RPBE//rev-vdW-DF2 gives the AlH(CH3)* → AlH* + CH3* step on Al-terminated D0₂₃ ZrAl3(110) a barrier height from the adsorbed reactant to the transition state of 0.63 eV.
optB88-vdW//rev-vdW-DF2 predicts that the reaction O2* → 2 O* on Rh(211) precovered with 1.7 (Cp) per nm² (1.78 nm² cell) (remark: the same calculation in rev-vdW-DF2 missed its lab check on clean surfaces' barriers; it may split as it lands; the search may have missed a lower arrangement of the layer) has a barrier height from the adsorbed reactant to the transition state of 0.17 eV.
rev-vdW-DF2 predicts that *CCCHCHCO → *CCHCHCC + *O over Ir(100) (remark: this method missed its lab check) has a barrier height from the adsorbed reactant to the transition state of 0.80 eV.
r²SCAN+rVV10//rev-vdW-DF2 gives the splitting of surface-bound MoO2Br2 into adsorbed MoOBr2 and one oxygen adatom on the silicon-terminated (110) face of Mo3Si precovered with 5.9 iodine atoms per square nanometer (1.35 nm² surface supercell) (remark: the same calculation in rev-vdW-DF2 missed its lab check on clean surfaces' barriers; the layer rearranges into a higher form than its reference, and a lower one may exist) a barrier height from the adsorbed reactant to the transition state of 0.42 eV, a TS energy vs. gas-phase reactant of -0.48 eV and a TS energy shift, covered minus clean surface, gas-referenced of 2.32 eV.
optB88-vdW//rev-vdW-DF2 gives the reaction Ru(MeCp)2* → Ru(MeCp)* + (MeCp)* on Ru(0001) precovered with 1.3 (MeCp) per nm² (1.59 nm² surface supercell) (remark: the same calculation in rev-vdW-DF2 missed its lab check on clean surfaces' barriers; DFT didn't follow the whole path) a barrier height from the adsorbed reactant to the transition state of 1.47 eV and a TS energy vs. gas-phase reactant of 0.45 eV.
RPBE//rev-vdW-DF2 gives the reaction Al(CH3CH(CH2)CH3)2(iPr-amd)* → Al(CH3CH(CH2)CH3)(iPr-amd)* + CH3CH(CH2)CH3* on Al/Cu-terminated η2-CuAl(001) (axes b < c < a) (iPr-amd: N,N'-diisopropylacetamidinate) (remark: the reactant is unbound in this method, so this means little) a barrier height from the adsorbed reactant to the transition state of 0.13 eV.
optB88-vdW//rev-vdW-DF2 predicts that the splitting of surface-bound Ni(CH2CHCH2)2 into adsorbed Ni(CH2CHCH2)(CH2CHCH) and one hydrogen adatom on the silicon-terminated (111) face of NiSi2 precovered with 5.2 iodine atoms per square nanometer (1.15 nm² surface supercell) (remark: the same calculation in rev-vdW-DF2 missed its lab check on clean surfaces' barriers) has a barrier height from the adsorbed reactant to the transition state of 1.01 eV, a TS energy vs. gas-phase reactant of -0.81 eV and a TS energy shift, covered minus clean surface, gas-referenced of 0.80 eV.
r²SCAN+rVV10//rev-vdW-DF2 predicts that the elementary step H2O* → OH* + H* on CO-covered Mo(110) with 12.5 preadsorbed CO per nm² (1.12 nm² surface supercell) (remark: the same calculation in rev-vdW-DF2 missed its lab check on clean surfaces' barriers) has a barrier height from the adsorbed reactant to the transition state of 0.74 eV, a transition-state energy relative to the separately adsorbed products of 1.99 eV and a TS energy shift, covered minus clean surface, gas-referenced of 0.18 eV.
rev-vdW-DF2 predicts that CH3OH* decomposition to CH3* and OH* over the Si-terminated (210) facet of HfSi (lattice parameters ordered b < c < a) (remark: this method missed its lab check) has a barrier height from the adsorbed reactant to the transition state of 1.32 eV and a TS energy vs. gas-phase reactant of 0.16 eV.
RPBE//rev-vdW-DF2 gives the dissociation of adsorbed Pt(CH2CHCH2)2 into adsorbed Pt(CH2CHCH2)(CH2CHCH) and adsorbed H on the Si-terminated (011) surface of PtSi (b < a < c setting) precovered with 5.7 I per nm² (1.58 nm² surface supercell) (remark: the surface itself rearranges; the layer rearranges into a higher form than its reference, and a lower one may exist; an adsorbed state may be short-lived; only an estimate, as no saddle converged; the reactant is unbound in this method, so this means little) a barrier height from the adsorbed reactant to the transition state of 1.06 eV.
r²SCAN+rVV10//rev-vdW-DF2 gives the elementary step CH2C(CH)CH2* + * → CH2CCH* + CH2* on Al-terminated Ni2Al3(10-11) (remark: the same calculation in rev-vdW-DF2 missed its lab check) a barrier height from the adsorbed reactant to the transition state of 1.72 eV.
rev-vdW-DF2 gives the reaction Cu(hfac)(cod)* → Cu(cod)* + hfac* on Al-terminated θ-CuAl2(001) precovered with 3.8 CH3 per nm² (1.83 nm² cell, cod: 1,5-cyclooctadiene, hfac: hexafluoroacetylacetonate) (remark: this method missed its lab check on clean surfaces' barriers; the surface itself rearranges; a bond is so stretched that an adsorbate may be little more than its pieces; an adsorbed state may be short-lived; it may split as it lands; the search may have missed a lower arrangement of the layer) a barrier height from the adsorbed reactant to the transition state of 0.37 eV.
optB88-vdW//rev-vdW-DF2 predicts that the elementary step Ru(CH3CH(CH2)CH3)Cl(CO)3* → RuCl(CO)3* + CH3CH(CH2)CH3* over Al–Ru-terminated RuAl(110) (remark: the same calculation in rev-vdW-DF2 missed its lab check; a ligand is bound by another atom than usual; only an estimate, as no saddle converged) has a barrier height from the adsorbed reactant to the transition state of 1.75 eV.
rev-vdW-DF2 gives dissociation of adsorbed SiH3CH3 into adsorbed CH3 and SiH3 on Ni/Si-terminated NiSi(111) with 0.6 1,4-diisopropyl-1,4-diazabutadiene (iPr-dad) per nm² already adsorbed (1.54 nm² cell, iPr-dad: 1,4-diisopropyl-1,4-diazabutadiene) (remark: this method missed its lab check on clean surfaces' barriers; an adsorbed state may be short-lived; a lower path, on which other bonds change too, may exist) a barrier height from the adsorbed reactant to the transition state of 1.71 eV.
optB88-vdW//rev-vdW-DF2 predicts that the reaction SiH2Cl2* → SiH2Cl* + Cl* on Si-terminated CoSi2(111) precovered with 9.0 Cl per nm² (1.12 nm² cell) (remark: the same calculation in rev-vdW-DF2 missed its lab check on clean surfaces' barriers; the surface itself rearranges; the barrier may be too high, as the path starts above the reactants' lowest state; may include a further rebuilding of the surface) has a barrier height from the adsorbed reactant to the transition state of 3.63 eV.
optB88-vdW//rev-vdW-DF2 predicts that the reaction SiHCl3* → SiCl3* + H* on Si-terminated MnP-type RhSi(011) (axes b < a < c) precovered with 3.8 CH2CHCH2 per nm² (1.58 nm² surface supercell) (remark: the same calculation in rev-vdW-DF2 missed its lab check on clean surfaces' barriers; the layer has a lower arrangement that the search missed; the layer rearranges into a higher form than its reference, and a lower one may exist; further bonds break past the saddle) has a barrier height from the adsorbed reactant to the transition state of 0.37 eV.